Crystal	Case	Functional	Remark	Result
AsH3 adsorbed on bare α-quartz SiO2(0001), closed by siloxane bridges	coverage 0.70 per nm², intact	r2SCAN+rVV10	not checked against measurements	adsorption energy (negative if bound) -0.17 eV
SO2 on Si(100)(2×1) with a single OH and a single H on each dimer, the OH groups aligned on one side of the row	coverage 0.85 × 10¹⁴ cm⁻², molecular state	rev-vdW-DF2//r2SCAN+rVV10	not checked against measurements; at best metastable, as a reacted form is lower in r2SCAN+rVV10	adsorption energy (negative if bound) -0.52 eV
BuOH adsorbed on TiN(111), with a full layer of O in the places of the next N, and H on one O in three	coverage 1.08 × 10¹⁴ cm⁻², molecular state	rev-vdW-DF2	not checked against measurements; an idealized termination	adsorption energy (negative if bound) -0.87 eV
NiCp2 adsorbed on bare α-Al2O3(0001)	coverage 0.73 per nm², intact	rev-vdW-DF2//r2SCAN+rVV10	not checked against measurements; partly dissociated, with a bond stretched by over 18%	adsorption energy (negative if bound) -1.51 eV
Hf(MeCp)2Me(OMe) adsorbed on amorphous HfO2 with 6.7 OH per nm²	coverage 0.42 per nm², intact	r2SCAN+rVV10	not checked against measurements; one small patch, and a learned potential made the glass	adsorption energy (negative if bound) -1.51 eV
atomic Cl adsorbed on Mo(110) precovered with 7.1 Cl per nm²	1.12 nm² cell	RPBE//rev-vdW-DF2	the same calculation in rev-vdW-DF2 missed its lab check on clean surfaces; the layer rearranges into a higher form than its reference, and a lower one may exist	adsorption energy (negative if bound) -2.69 eV; change in adsorption energy from the clean surface (positive if weaker) 1.14 eV
RuH2(PF3)4 adsorbed on the Ru (0001) facet	-	r2SCAN+rVV10//rev-vdW-DF2	the same calculation in rev-vdW-DF2 missed its lab check; an adsorbed state has a lower form, perhaps behind a barrier; some starts fell apart, so it may be short-lived	adsorption energy (negative if bound) -1.07 eV; formation energy (against Ru(s), HF(g), PH3(g) and H2(g)) -9.84 eV
BCl3 adsorbed on β-Si3N4(0001) with 6.0 NH2 and 6.0 NH per nm²	coverage 0.67 per nm², intact	RPBE-D3//r2SCAN+rVV10	not checked against measurements	adsorption energy (negative if bound) -1.55 eV
WOCl3 adsorbed on the W (110) facet	-	rev-vdW-DF2	this method missed its lab check	adsorption energy (negative if bound) -5.07 eV; formation energy (against W(s), HCl(g), H2O(g) and H2(g)) -5.30 eV
SiMe3(NEt2) adsorbed on 4H-SiC(0001), with one OH on each top Si atom	coverage 1.02 × 10¹⁴ cm⁻², molecular state	RPBE-D3//r2SCAN+rVV10	not checked against measurements; an idealized termination	adsorption energy (negative if bound) -0.57 eV
OH(ads) on Si0.5Ge0.5(100)-(2×1)-H, with two H per dimer, one on each atom	coverage 0.82 × 10¹⁴ cm⁻², molecular state	r2SCAN+rVV10	not checked against measurements; one random arrangement of the alloy; a bond of the surface opens	adsorption energy (negative if bound) -2.76 eV